Simulation summary

Compound	Symmetry	Case	Theory	Remark	Result
Hf-substitutional Al in freestanding ML 1T-HfS2	-	-	HSE06	-	most stable charge state for EF at midgap -1 e; largest stable q (signed) 1 e; lowest stable charge state -1 e
one Re atom on free-standing pristine monolayer 1T-SnS2	-	-	r2SCAN+rVV10	not checked against measurements	energy barrier for passing through the monolayer from its lowest-energy site 4.06 eV
wurtzite AlN with Mg on 8.33% of the cation sites and Ta on 4.17% of the cation sites	-	stress-free, one quasi-random Al42Mg4Ta2N48 cell	LDA	-	longitudinal acoustic velocity along c (open circuit) 9.69 km/s
gas-phase dissociative ionization e⁻ + GeCl2(SMe2) → GeCl(SMe2)⁺ + Cl + 2 e⁻	-	-	B2GP-PLYP-D3(BJ)//ωB97X-D3(BJ)	not checked against measurements	thermochemical reaction threshold ΔE(0 K) 10.24 eV
Si2ON2	Cmc21	interstitial Pd	r2SCAN with HSE06 band edges	a lower state may be missing	upper limit of the stable charge-state range 2 e; minimum stable charge state -2 e
Si3N4 on polar-face Al0.25Ga0.75N	-	N vacancy (charge +3; 1.8 Å into the amorphous Si3N4 from the interface at the N face (000-1) of Al0.25Ga0.75N; nearest its centre are Si at 2.1 Å, N at 2.7 Å and N at 2.7 Å) in a stack	PBEsol on HSE06 geometries	atoms' shifts narrowly missed their lab check; one small model of the interface	defect-induced initial-state Si 2p core-level shift for one atom 2.1 Å from the defect center 1.68 eV; defect-induced N 1s core-level binding energy shift (initial-state approximation, single atom at 2.7 Å from the defect centre, lower-valued of 2 groups there) 1.43 eV; initial-state N 1s BE shift due to the defect for the atom with the higher of 2 distinct values 2.7 Å from its center 1.55 eV; defect-induced initial-state N 1s core-level shift for one atom 2.8 Å from the defect center 1.53 eV; defect-induced initial-state Si 2p core-level shift for one atom 2.8 Å from the defect center 1.72 eV; defect-induced initial-state N 1s core-level shift for one atom 3.0 Å from the defect center 1.20 eV
reaction Ir(C2H4)2Cp(g) + 20 N2O(g) → Ir(s) + 9 CO2(g) + 9/2 H2(g) + 20 N2(g) + 2 H2O(g)	-	-	ωB97M-V with measured sublimation enthalpies	this method missed its lab check	298 K reaction enthalpy -61.62 eV
gaseous IrH2Cl⁻	-	doublet, anion of: chlorodihydridoiridium	ωB97X-D3(BJ)	-	q_Hirshfeld(Ir) -0.30 e; per-atom H Hirshfeld charge -0.11 e; q_Hirshfeld(Cl) -0.48 e; unpaired spin population on iridium from Hirshfeld analysis 1.00; Hirshfeld Nα − Nβ for each H atom 0.00; unpaired spin population on chlorine from Hirshfeld analysis 0.01